At the ωB97X-D3(BJ) level, gaseous Zr(CH3O)F3 shows a dipole moment of 3.12 D.

At the r²SCAN+SOC + Boltzmann transport with a constant mean free path level, LaRh<sub>3</sub> intermetallic (R-3m) (geometry optimized at the r²SCAN level) (remark: the same calculation in r2SCAN missed its lab check) shows an apparent carrier density from the size of the mean Hall coefficient at 295 K of 14.6 ×10²² cm⁻³ and a Hall mobility at 295 K per nm of mean free path of 0.338 cm²/(V s).